Simulation summary

Calculations on tantalum molybdenum nitride (Ta3Mo3N4) (P4mm, No. 99) with PBE yield a density of states within about 0.2 eV of the Fermi level of 0.316 states/eV per atom.